Computed values

With DFT-PBEsol, we obtain for hcp Ag a DOS near E_F (about ±0.4 eV) of 0.290 states/eV per atom and a highest Γ-point phonon frequency of the simulation cell of 176.5 cm⁻¹.
Calculations on WTiSe3Te in P3m1 ((0001) biaxial strain, ε = -3%) with r²SCAN+D3(BJ) yield a DOS near E_F (about ±0.4 eV) of 0.393 states/eV per atom, an E(ε) − E(0) of 21.23 meV per atom and a mean biaxial stress (tension positive) of -4.743 GPa.
With DFT-HSE06, we obtain for MnIn in Pm-3m (remark: not the ground state) a DOS near E_F (about ±0.4 eV) of 0.324 states/eV per atom, a highest Γ-point phonon frequency of the simulation cell of 148.0 cm⁻¹ and a largest on-site spin moment of 4.555 Bohr magnetons.
Calculations on LaScCo4Ni2C2 in I4/mmm with DFT (LDA) yield a DOS near E_F (about ±0.4 eV) of 0.682 states/eV per atom.